Zr2Br3Cl3 (P-62m), F substituting for Cl, 1 in 9 by HSE06+D3(BJ) => theoretical widest gap near the Fermi level 1.802 eV, theoretical gap between filled and empty levels 1.033 eV